Simulation summary

Cl diffusion along the (10-11)[1-210] symmetric tilt grain boundary in hcp Ru | RPBE (remark: the same calculation in r2SCAN missed its lab check) | energy of substitutional Cl relative to the lowest-energy Cl configuration there: 0.00 eV | excess energy of the Cl_Ru–V_Ru defect complex over the most favorable Cl state there: 0.63 eV | relative energy of the Cl interstitial or interstitialcy, referenced to the most stable Cl state there: 1.61 eV
Cl diffusion along the coincidence interface of Cu(111) with Ta-terminated trigonal Ta2N(0001), matched at 13:9 surface cells, rotated by 13.9°, Ta2N strained by -1.2% and -1.2% | PBEsol (remark: the same calculation in r2SCAN missed its lab check; an idealized interface) | energy of substitutional Cl relative to the lowest-energy Cl configuration there: 0.37 eV | excess energy of the Cl_Cu–V_Cu defect complex over the most favorable Cl state there: 0.00 eV